With hybrid DFT (HSE06), we obtain for Cs2RbFeF6 [Fm-3m] a volume of 20.1 Å³ per atom.
Calculations on SiGeC2 [P-4m2] with hybrid DFT (HSE06) yield a theoretical E_gap of 2.26 eV.
With hybrid DFT (HSE06), we obtain for a neutral native antimony interstitial (Sbᵢ) in SrPdSb [P6₃/mmc, #194] (24-atom supercell, referenced to the pure elements) (remark: doubtful: it includes the strain energy of another functional's geometry) an E_f of 0.46 eV.
Calculations on a substitutional titanium impurity at the vanadium site (Ti_V) (site 2 of 3) in vanadium sesquioxide [R3̄, #148] (6.25% Ti-doped) with DFT-PBEsol yield a largest atomic spin magnetic moment of 1.338 μB.
Calculations on neutral vanadium on the germanium site (6-fold site) in V₁₀Ge₇ [P3̄1m, #162] (34-atom host supercell, V-rich regime) with hybrid DFT (HSE06) (remark: doubtful: it includes the strain energy of another functional's geometry) yield an E_f of 0.16 eV.
With LDA+U, we obtain for a sheet of Sn2NiF6 an ionization potential of 7.28 eV.
With HSE12s, we obtain for the (001) surface plane of Nb₂B₃ [Cmcm, #63] (t_film = 7.8 Å) (remark: doubtful: it includes the strain energy of another functional's geometry) a specific surface energy of 3.35 J/m².
Calculations on Rb₂AgNiF₆ [Fm3̄m, #225] with DFT-PBEsol yield a volume of 14.8 Å³ per atom.
Calculations on a substitutional phosphorus impurity at the selenium site (P_Se) (site 5 of 5) in Zr₄SnSe₅Te₅ [P3m1, #156] (site fraction 1/20) with DFT (LDA) yield a N(E) within ~0.4 eV of EF of 0.282 states/eV per atom.
Calculations on a substitutional germanium impurity at the gallium site (Ge_Ga) in V₃GaC₂ [P6₃/mmc, #194] (site fraction 1/8) with OFR2 yield a N(E) within ~0.4 eV of EF of 0.570 states/eV per atom.
Calculations on the (100) surface of Mg2Zn3S4Se [I-4m2] (5.8 Å film) with r2SCAN+D3(BJ) yield a conduction band minimum below the vacuum level of 3.25 eV.
Calculations on a neutral In vacancy (site 3 of 6) in In6Ga2Te3Se5 [P3m1] (48-atom cell, from the pure elements) with rVV10 yield an E_f of 2.74 eV.
Calculations on the (010) surface plane of Sc₂AlNbO₇ [Cm, #8] (t_film = 13.3 Å) with hybrid DFT (HSE06) yield an ionization potential of 7.32 eV.
Calculations on Ta₄WC₂N₃ [P3m1, #156] with DFT-PBEsol yield a N(E) within ~0.4 eV of EF of 0.289 states/eV per atom.
Calculations on a (101) film of HfPt2 (about 13 Å thick ({301} on the underlying tetragonal axes), with Pd for the outermost Pt) with DFT (r2SCAN) yield a work function Φ of 4.44 eV.
Calculations on a neutral zinc-site vacancy (V_Zn) (next to 4 S) in Cd₂Zn₂S₃Se [P2, #3] (simulation box of 32 atoms) with hybrid DFT (HSE06) yield a theoretical largest energy gap near the Fermi level of 2.353 eV and a theoretical energy gap between occupied and unoccupied states of 0.000 eV.
With DFT (LDA), we obtain for HfSnS2Te2 [P3m1] a N(E) within ~0.4 eV of EF of 0.303 states/eV per atom.
With PET-OMat-S (machine-learned potential), we obtain for Ti₂CrZn [P4/mmm, #123] an elastic stiffness c44 of 23.18 GPa, a Poisson's ratio (Voigt–Reuss–Hill average) of 0.374, an isotropic aggregate VP of 5.267 km/s, a transverse elastic wave velocity in the polycrystal of 2.366 km/s and an elastic Debye temperature θD of 322.9 K.
With mBEEF, we obtain for indium bismuthide [P4/nmm, #129] (remark: doubtful: it relaxed to a cell whose proportions differ from the given one's by over 8%) a N(E) within ~0.4 eV of EF of 0.289 states/eV per atom.
With PET-MAD-S 1.6 (machine-learned potential), we obtain for Ta₂MoN₃ [Pmc2₁, #26] a formation energy per atom of -0.96 eV/atom.
With hybrid DFT (HSE06), we obtain for a neutral silicon-site vacancy (V_Si) (next to 1 Nb, 4 Si and 3 Ti) in TiNbSi₄ [C2/m, #12] (36-atom supercell, referenced to the pure elements) (remark: doubtful: it includes the strain energy of another functional's geometry) an E_f of 0.52 eV.
Calculations on a substitutional gallium impurity at the tin site (Ga_Sn) (next to 4 Hf, 4 Nb and 1 Zr) in HfZrNb₂Sn₂ [I4mm, #107] (site fraction 1/10) with DFT (r2SCAN) yield a ΔE_sub of -0.20 eV.
Calculations on a neutral Se vacancy (site 3 of 4) in ZrPtSe2Te2 [P3m1] (36-atom cell) with DFT (r2SCAN) yield a N(E) within ~0.4 eV of EF of 0.397 states/eV per atom.
Calculations on the (100) surface plane of Fe₅Ga [C2/m, #12] (t_film = 3.4 Å) with r2SCAN+SOC yield a N(E) within ~0.2 eV of EF of 0.660 states/eV per atom, a largest atomic spin magnetic moment of 3.037 μB and a largest absolute orbital contribution to an atom's magnetic moment of 0.047 μB.
With PBEsol+U+SOC, we obtain for the (010) surface of NdH2O2Cl [P21/m] (5.7 Å film) a conduction band minimum below the vacuum level of 2.23 eV.
With DFT (r2SCAN), we obtain for MgGeN2 [I-42d] a unit-cell parameter a of 4.681 angstrom and a cell parameter along the c axis of 8.559 angstrom.
Calculations on Li2AgAsSe2S2 [Fmm2] with PET-MAD-S 1.6 (machine-learned potential) yield a B0 of 36 GPa.
With TM, we obtain for a neutral zinc-site vacancy (V_Zn) in YCuZnAl₂ [I4mm, #107] (25-atom supercell, referenced to the pure elements) (remark: doubtful: it includes the strain energy of another functional's geometry) an E_f of 1.59 eV.
Calculations on Ti₅Sn₃ [P6₃/mcm, #193] with DFT (LDA) yield a N(E) within ~0.4 eV of EF of 0.986 states/eV per atom.
With DFT (r2SCAN), we obtain for an ultrathin sheet of HfSnSe₄ a work function Φ of 6.18 eV.
Calculations on In₂Al₃P₃As₂ [Cm, #8] with HISS+SOC yield a theoretical E_gap of 2.23 eV.
With hybrid DFT (HSE06), we obtain for the (112̄0) surface plane of Ga₂Al₂NP₃ [R3m, #160] (t_film = 3.7 Å) a conduction band minimum below the vacuum level of 3.21 eV.